Calculated properties

[r2SCAN] C15 MgZn2 (Fd-3m), started as Fd-3m: formation energy from the elements = -0.15 eV atom⁻¹; vs experiment: MgZn2 (ε): formation enthalpy -32.7 kJ/mol
[r2SCAN] ordered In0.5Ga0.5N (P3m1, No. 156): formation energy from the elements = -0.28 eV atom⁻¹
[MACE-MPA-0+D3(BJ) (machine-learned potential)] Cs2GeSe3 (C2/m): formation energy from the elements = -0.94 eV atom⁻¹
[rSCAN] WTi3Si2Ge2 (Pm, No. 6) (remark: doubtful: it includes the strain energy of another functional's geometry): formation energy from the elements = -0.31 eV atom⁻¹
[LDA] CdRuPBi (R3m, No. 160) (remark: doubtful: it includes the strain energy of another functional's geometry): formation energy from the elements = 0.10 eV atom⁻¹
[PBEsol] CaPb3 (Pm-3m): formation energy from the elements = -0.36 eV atom⁻¹
[PBE] lanthanum yttrium gallium oxide LaYGa2O6 (Fm-3m, No. 225) (remark: doubtful: it includes the strain energy of another functional's geometry): formation energy from the elements = -2.45 eV atom⁻¹
[PBE+D3(BJ)] ordered NbS0.5Se1.5 (P3m1, No. 156): formation energy from the elements = -0.93 eV atom⁻¹